compound; space group; method; result
Nd3Sb5O12; I-43m; r²SCAN; hydrostatic bulk modulus 63.9 GPa
rhombohedral ISbSr2; R-3m; r2SCAN+rVV10; E(VB) − E(VB−1) 0.00 eV
Fr2RaNb2O7; C2/m; r²SCAN; "mean Bader charge on francium atoms 0.87 e; mean Bader charge on radium atoms 1.62 e; mean Bader charge on niobium atoms 2.78 e; mean Bader charge on oxygen atoms -1.27 e"
monoclinic sodium titanium pyrophosphate (NaTiP2O7); P2_1/c; r2SCAN+U shifted to the HSE06 gap; "direct absorption edge (α = 1 μm⁻¹) 3.27 eV; theoretical absorption onset energy minus bandgap 0.16 eV; direct absorption edge (α = 10 μm⁻¹) 6.11 eV; optical absorption coefficient for vertical transitions at a wavelength of 589 nm 0.00 per μm; maximum theoretical PV efficiency for a 0.5-micrometer-thick absorber (direct absorption only) 1.1 %"